Calculated properties

When gaseous MnCp(CO)(OH2) (name: aqua(carbonyl)(cyclopentadienyl)manganese) is calculated with binary-encounter-Bethe (BEB) theory on G0W0 levels//ωB97X-D3(BJ) (remark: not checked against measurements; a ground state's spin is unsure), the total electron-impact ionization cross section at 50 eV is 20.8 Å², the total electron-impact ionization cross section at 70 eV is 22.3 Å², the total electron-impact ionization cross section at 100 eV is 22.1 Å², the total electron-impact ionization cross section at 200 eV is 18.2 Å², the total electron-impact ionization cross section at 500 eV is 11.1 Å² and the total electron-impact ionization cross section at 1000 eV is 6.84 Å².
When gaseous MgCl(NiPr2) (name: chloro(diisopropylamido)magnesium) is calculated with binary-encounter-Bethe (BEB) theory on G0W0 levels//ωB97X-D3(BJ) (remark: not checked against measurements), the total electron-impact ionization cross section at 50 eV is 25.2 Å², the total electron-impact ionization cross section at 70 eV is 26.3 Å², the total electron-impact ionization cross section at 100 eV is 25.2 Å², the total electron-impact ionization cross section at 200 eV is 19.6 Å², the total electron-impact ionization cross section at 500 eV is 11.3 Å² and the total electron-impact ionization cross section at 1000 eV is 6.80 Å².
When gaseous SiF(NH3) (name: amminefluorosilicon) is calculated with binary-encounter-Bethe (BEB) theory on G0W0 levels//ωB97X-D3(BJ) (remark: not checked against measurements), the total electron-impact ionization cross section at 50 eV is 8.17 Å², the total electron-impact ionization cross section at 70 eV is 8.45 Å², the total electron-impact ionization cross section at 100 eV is 8.13 Å², the total electron-impact ionization cross section at 200 eV is 6.43 Å², the total electron-impact ionization cross section at 500 eV is 3.81 Å² and the total electron-impact ionization cross section at 1000 eV is 2.32 Å².
When gaseous MnCp(CO)2(CNMe) (name: dicarbonyl(cyclopentadienyl)(methyl isocyanide)manganese) is calculated with binary-encounter-Bethe (BEB) theory on G0W0 levels//ωB97X-D3(BJ) (remark: not checked against measurements), the total electron-impact ionization cross section at 50 eV is 27.3 Å², the total electron-impact ionization cross section at 70 eV is 29.5 Å², the total electron-impact ionization cross section at 100 eV is 29.4 Å², the total electron-impact ionization cross section at 200 eV is 24.3 Å², the total electron-impact ionization cross section at 500 eV is 14.8 Å² and the total electron-impact ionization cross section at 1000 eV is 9.11 Å².